r2SCAN gives LaTi2O5F [#8] a formation energy of -3.6 eV per atom.
r2SCAN predicts that LiAg2Sb [Cmcm] has a volume of 21 Å³ per atom.
r2SCAN, static, by perturbation theory predicts that Zn2(AsO3)(OH) [#1] has a powder's static d of 1.03 pm/V and a static d for like polarisations in the best direction of 1.92 pm/V.
r2SCAN gives antiperovskite FeNi3N a root-mean-square Fermi velocity of 2.23 10⁵ m/s and an excess of the majority spin's squared plasma frequency over the minority's of 0.8 eV².
r2SCAN predicts that Ca2Ge2Bi [P4/mbm] has a density of 5.60 g/cm³, an energy above competing phases of 61 meV/atom, a cohesive energy of 3.49 eV/atom and a states at Fermi level of 0.20 per eV per atom.
r2SCAN predicts that ScZn2Ga3 [#164] has a share of sunlight that a flat surface absorbs of 25 %, a plasmonic quality −ε1/ε2 at 633 nm of 0.61, a reflectance at 633 nm of 74 %, a transmittance of daylight through a film 10 nm thick of 12 %, a contrast of the reflectance between polarisations at 633 nm of 1 points and a ratio of the second-greatest to the greatest of the three principal plasma energies of 1.
r2SCAN+rVV10 predicts that SbSeBr [#156] has a theoretical Kane energy of the transition across the least direct gap of 0.69 eV and a theoretical height of the onset of absorption above the band gap of 0.11 eV.
r2SCAN+rVV10 gives CuBS2 [#122] a density of 4.12 g/cm³, an energy above competing phases of -23 meV/atom and a cohesive energy of 4.61 eV/atom.